* NbTaAsP [#7], neutral missing As atom (site 2 of 2), 32-atom supercell: r2SCAN meta-GGA mean outward relaxation of the nearest neighbours around the defect -0.027 Å, largest displacement of a host atom 0.060 Å
* silver aluminum sulfide [#156], substitutional Ca on the Ag site, 25% Ca-doped: r2SCAN meta-GGA reflectance at 589 nm 15.29 %, real part of the complex refractive index at 589 nm 2.274, extinction coefficient k at 589 nm 0.132, real part of the complex refractive index at 193 nm 2.461, extinction coefficient k at 193 nm 1.865
* HgBiAs [P3m1], (11-20) surface, 6.1 Å film: HISS+SOC computed minimum direct energy gap 1.035 eV
* PdPt₂Ni₂Co [#119]: DFT (PBEsol) ΔE_f -0.04 eV/atom
* SnAg₇ [#225], substitutional Pb on the Sn site, 1 of 4 replaced: r2SCAN meta-GGA ΔE_sub 0.40 eV
* ZnCd₂Mg₃Se₆ [#156], neutral missing Mg atom (site 1 of 3), 48-atom host supercell, chemical potentials taken from the elemental phases: DFT (PBEsol) defect formation enthalpy ΔH_f 4.82 eV
* Au₂Nb₅Zr [#115]: optB88-vdW DOS within ~0.4 eV of E_F 1.082 states/eV per atom
* Cd2Ge2AsP3 [C2]: DFT (PBEsol) volume per atom 22.8 Å^3/atom
* SrCa2Cu2 [P4/mbm], Na substituting for Sr, 1 in 6: r2SCAN+D4 DOS within ~0.4 eV of E_F 0.653 states/eV per atom
* L10 AuCu [P4/mmm]: optB88-vdW DOS within ~0.4 eV of E_F 0.277 states/eV per atom
* ErVO4 [I41/a], (001) surface, 5.5 Å film: HISS maximum site-projected spin moment 2.960 μ_B
* Ge3Si2C [P3m1], neutral Ge-on-C antisite, 54-atom cell: DFT (PBEsol) DOS within ~0.4 eV of E_F 0.135 states/eV per atom